DFT results

Formula, Space group, Case, Theory, Remark, Result
TaNbFe2B2, #38, -, PBEsol, -, density of states within about 0.4 eV of the Fermi level 0.418 states/eV per atom; spin polarisation near the Fermi level -9.53 %; largest spin moment on one atom 2.134 μB
Sc4Sn3, #220, -, TM, "doubtful: the average over energy may be far from the value at the Fermi level itself, and can even change the other way", density of states within about 0.4 eV of the Fermi level 0.654 states/eV per atom
Nb2Al, I4/mcm, -, WC, -, density of states within about 0.4 eV of the Fermi level 0.728 states/eV per atom
In3AlAsSb3, #156, -, LDA, -, density of states within about 0.4 eV of the Fermi level 0.068 states/eV per atom
Zr2TaNbTe8, #164, "v(Te)⁰ (site 3 of 4), supercell of 36 atoms", BEEF-vdW, -, density of states within about 0.4 eV of the Fermi level 0.589 states/eV per atom
BaCaGa2Si2, P63/mmc, "neutral Ga vacancy, 36-atom cell", HSE06, -, density of states within about 0.4 eV of the Fermi level 0.311 states/eV per atom
Ge5Si2C, #8, "Ge(Si)⁰ (site 2 of 2), supercell of 32 atoms", SOGGA11, -, density of states within about 0.4 eV of the Fermi level 0.103 states/eV per atom
L12 VPd3, -, "Mo(V), 11.1% Mo-doped", PBEsol, "doubtful: the average over energy may be far from the value at the Fermi level itself, and can even change the other way", density of states within about 0.4 eV of the Fermi level 0.997 states/eV per atom; spin polarisation near the Fermi level 74.43 %
HfTiTe6, #1, -, HSE06+D3(BJ), -, density of states within about 0.4 eV of the Fermi level 0.262 states/eV per atom
Ta2WMoN4, #156, -, r2SCAN, -, density of states within about 0.4 eV of the Fermi level 0.285 states/eV per atom
YPdGa2, Cmcm, "neutral Y-on-Pd antisite, 32-atom cell", HSE06, -, density of states within about 0.4 eV of the Fermi level 0.340 states/eV per atom
VCu5Al2, #47, "Va(Cu)⁰ (next to 4 Al, 2 Cu and 2 V), supercell of 32 atoms", r2SCAN, -, density of states within about 0.4 eV of the Fermi level 0.326 states/eV per atom; net spin moment of the cell 0.000 μB; largest spin moment on one atom 2.157 μB
MnPd14Ga, #123, -, r2SCAN, -, density of states within about 0.4 eV of the Fermi level 1.038 states/eV per atom; spin polarisation near the Fermi level -10.01 %; largest spin moment on one atom 4.124 μB
Ag4GaSn, #12, "Ag(i)⁰, supercell of 24 atoms", LDA, -, density of states within about 0.4 eV of the Fermi level 0.279 states/eV per atom
CV2, #164, "Au(V), substituted fraction x = 1/18", r2SCAN+SOC, -, density of states within about 0.4 eV of the Fermi level 0.514 states/eV per atom
Sc2Pt9Ni, P4/mmm, "Ta substituting for Sc, 1 in 4", vdW-DF2, -, density of states within about 0.4 eV of the Fermi level 0.928 states/eV per atom; spin polarisation near the Fermi level -9.98 %
Zr5P2Se4, #12, "Sc(Zr) (site 1 of 3), substituted fraction x = 1/15", r2SCAN+SOC, -, density of states within about 0.4 eV of the Fermi level 0.383 states/eV per atom
V5S8, #12, "Ta(V) (site 2 of 3), substituted fraction x = 1/10", HSE06, -, density of states within about 0.4 eV of the Fermi level 0.032 states/eV per atom; spin polarisation near the Fermi level 93.54 %; largest spin moment on one atom 2.091 μB
Fe7Al4Ge6, #229, "Mn(Fe) (6-fold site), substituted fraction x = 1/14", r2SCAN, doubtful, density of states within about 0.4 eV of the Fermi level 0.474 states/eV per atom; spin polarisation near the Fermi level -35.19 %; net spin moment of the cell 19.06 μB; largest spin moment on one atom 2.478 μB
Cr3Si, #223, "Ir(Cr), substituted fraction x = 1/24", PBEsol, -, density of states within about 0.4 eV of the Fermi level 0.742 states/eV per atom
RhPd2In4, I4/mmm, "neutral Rh-on-In antisite, 28-atom cell", vdW-DF-C09, -, density of states within about 0.4 eV of the Fermi level 0.465 states/eV per atom
Y2PdAuAl4, #38, -, AM05, -, density of states within about 0.4 eV of the Fermi level 0.307 states/eV per atom
MgCoZn12, #12, "Co(Zn)⁰ (site 2 of 4), supercell of 28 atoms", r2SCAN, -, density of states within about 0.4 eV of the Fermi level 0.320 states/eV per atom
CaLa2SbN, P4/mmm, "neutral O interstitial, 30-atom cell", r2SCAN, -, density of states within about 0.4 eV of the Fermi level 0.605 states/eV per atom